Calculated properties

Calculations on the mean spectrum of 8 random O atoms in a-In–Ga–Zn–O with cation ratio In:Ga:Zn = 2:3:1 (pristine, quenched model 7, 1 eV broadening, energies calibrated against the measured ZnO peak) with r²SCAN with a full core hole (remark: not checked against measurements; a learned potential made the glass) yield an O K-edge XAS peak cross-section (1st of 2 peaks) of 0.99 Mb and a σ_abs at O K-edge peak 2 of 2 of 0.90 Mb.
Calculations on an O atom (of a hydroxyl; neighbours Ga at 1.88 Å (which has 4 O), In at 2.18 Å (6 O); H at 0.997 Å; 1.0 Å from the defect) at interstitial H (charge +1; as a hydroxyl; nearest metals Ga at 2.3 Å, In at 2.5 Å, In at 2.8 Å, In at 3.1 Å and Zn at 3.2 Å) in amorphous InGaZnO4 quenched at 3 K/ps (1 eV broadening applied, energy calibrant: measured ZnO peak) with LAK with a full core hole on r²SCAN geometries (remark: not checked against measurements; a learned potential made the glass) yield an O K-edge XAS peak cross-section (1st of 3 peaks) of 0.68 Mb, a σ_abs at O K-edge peak 2 of 3 of 1.44 Mb and a peak absorption cross section σ_peak at the oxygen K edge (3rd peak out of 3) of 0.33 Mb.
With r²SCAN with half a core hole, we obtain for an O atom (neighbours Zn at 1.91 Å (which has 4 O), In at 2.09 Å (6 O), In at 2.10 Å (6 O)) in amorphous In-Zn oxide (In:Zn = 1:2) (defect-free, quenched sample 5, 1 eV broadening, energy scale calibrated to ZnO's measured peak) (remark: not checked against measurements; a learned potential made the glass) an O K-edge XAS peak cross-section (1st of 2 peaks) of 0.96 Mb and a σ_abs at O K-edge peak 2 of 2 of 0.99 Mb.
With r²SCAN with a full core hole, we obtain for an O atom (neighbours Ga at 1.85 Å (which has 5 O), Ga at 2.02 Å (5 O), In at 2.19 Å (6 O), In at 2.31 Å (6 O)) in amorphous In-Ga oxide (In:Ga = 1:1) (defect-free, quenched sample 8, 1 eV broadening, energy scale calibrated to ZnO's measured peak) (remark: not checked against measurements; a learned potential made the glass) a cross-section at the top of the only O K-edge NEXAFS peak of 1.16 Mb.
With r²SCAN with half a core hole, we obtain for an O atom (neighbours In at 2.07 Å (which has 5 O), In at 2.07 Å (5 O), In at 2.14 Å (5 O)) in a-InZnO (In:Zn = 5:1) (pristine, quenched model 2, 1 eV broadening, energies calibrated against the measured ZnO peak) (remark: not checked against measurements; a learned potential made the glass) an O K-edge XAS peak cross-section (1st of 3 peaks) of 1.06 Mb, a σ_abs at O K-edge peak 2 of 3 of 0.98 Mb and a peak absorption cross section σ_peak at the oxygen K edge (3rd peak out of 3) of 0.51 Mb.
With LAK with a full core hole on r²SCAN geometries, we obtain for an O atom (neighbours Zn at 1.91 Å (which has 4 O), Zn at 1.93 Å (4 O), Zn at 1.95 Å (4 O)) in amorphous Ga-Zn oxide (Ga:Zn = 1:5) (defect-free, quenched sample 7, 1 eV broadening, energy scale calibrated to ZnO's measured peak) (remark: not checked against measurements; a learned potential made the glass) an O K-edge XAS peak cross-section (1st of 5 peaks) of 0.76 Mb, a σ_abs at O K-edge peak 2 of 5 of 0.72 Mb, a peak absorption cross section σ_peak at the oxygen K edge (3rd peak out of 5) of 0.84 Mb, an O K-edge NEXAFS peak height (absolute cross section, 4th of 5 peaks) of 0.69 Mb and an O K-edge NEXAFS peak height (absolute cross section, 5th of 5 peaks) of 0.36 Mb.
Calculations on an O atom (neighbours Zn at 1.95 Å (which has 4 O), Zn at 2.05 Å (5 O), In at 2.14 Å (4 O), In at 2.27 Å (6 O); 1.93 Å from the defect) at an O vacancy (charge +2; the missing O was bonded to 1 In and 3 Zn; nearest metals Zn at 2.3 Å, In at 2.3 Å, Zn at 2.6 Å, Zn at 2.7 Å and Zn at 2.7 Å) in a-InZnO (In:Zn = 1:3) (1 eV broadening applied, energy calibrant: measured ZnO peak) with r²SCAN with a full core hole (remark: not checked against measurements; a learned potential made the glass) yield an O K-edge XAS peak cross-section (1st of 3 peaks) of 1.03 Mb, a σ_abs at O K-edge peak 2 of 3 of 0.53 Mb and a peak absorption cross section σ_peak at the oxygen K edge (3rd peak out of 3) of 0.44 Mb.
Calculations on an O atom (neighbours In at 2.13 Å (which has 5 O), In at 2.16 Å (5 O), In at 2.23 Å (6 O), In at 2.27 Å (6 O); 2.84 Å from the defect) at an O vacancy (charge 0; the missing O was bonded to 1 In, 1 Ga and 1 Zn; nearest metals Ga at 1.7 Å, Zn at 1.7 Å, In at 2.2 Å, In at 3.0 Å and Zn at 3.3 Å) in amorphous In-Ga-Zn oxide (In:Ga:Zn = 2:1:3) (1 eV broadening, energy scale calibrated to ZnO's measured peak) with r²SCAN with a full core hole (remark: not checked against measurements; a learned potential made the glass) yield an O K-edge XAS peak cross-section (1st of 2 peaks) of 0.87 Mb and a σ_abs at O K-edge peak 2 of 2 of 1.05 Mb.